Q: What does WC give for Br1 Cd2 Cl1 Cs2 F4 [I4mm] (in the Rb$_2$Cd$_2$F$_4$BrCl lattice)?
A: The theoretical smallest direct gap is 3.021 eV.

Q: What does PBEsol give for Sc2Cu2C [R-3m]?
A: The density of states within about 0.2 eV of the Fermi level is 0.413 states/eV per atom, the shear modulus (Hill average) is 37.27 GPa, the Young's modulus (Hill average) is 99.89 GPa, the elastic constant C11 is 156.3 GPa, the elastic constant C12 is 74.05 GPa and the elastic constant C13 is 83.87 GPa.

Task: estimate the PET-MAD-S 1.6 (machine-learned potential) result for Ge1 Pb1 S4 [I$\bar{4}$].
Answer: bulk modulus 17 GPa

Q: What does WC give for Ba1 Ca2 Sb2 [P$\bar{3}$m1]?
A: The hole mass (harmonic mean over directions) is 0.481 m_e.

Q: What does EAM (force field) give for Cu2 Mo1 Ti3 [P4/mmm] (remark: doubtful: it relaxed to a cell whose proportions differ from the given one's by over 8%)?
A: The volume is 15.4 Å³ per atom.

Task: estimate the r2SCAN result for In1 N5 Sc4 [I4/m].
Answer: elastic Debye temperature 768.5 K

Task: estimate the r2SCAN result for Al2 As1 P1 Si2 [Cm].
Answer: static dielectric constant 10.7

Q: What does MS0 give for S1 Sn1 [Pnma] (uniaxial strain ε = +1.2% along [001])?
A: The theoretical band gap is 1.03 eV.
Experiment gives unstrained S1 Sn1 (orthorhombic, Pnma) a band gap of 1.1 eV (approximate).

Task: estimate the PBEsol result for Cd1 Li1 Na1 O4 Ti1 [I$\bar{4}$] (+3% biaxial strain in (001), no Poisson relaxation).
Answer: theoretical band gap 2.71 eV

Q: What does optB88-vdW give for Ag2AlBS4 [I-4] (-0.75% biaxial strain in the (001) plane)?
A: The energy relative to the unstrained cell is 0.470 meV/atom and the mean in-plane stress, positive in tension is -0.527 GPa.

Task: estimate the PBEsol result for Al3 B1 N3 P1 [P3m1] (in the Ga$_3$BN$_3$P lattice).
Answer: theoretical band gap 1.06 eV

Q: What does MACE-MPA-0 (machine-learned potential) give for Ag2GaAlSe4 [I-42m]?
A: The elastic constant C44 is 19.67 GPa, the Poisson's ratio (Hill average) is 0.352, the longitudinal speed of sound in a polycrystal is 3.709 km/s, the transverse speed of sound in a polycrystal is 1.773 km/s and the elastic Debye temperature is 201.7 K.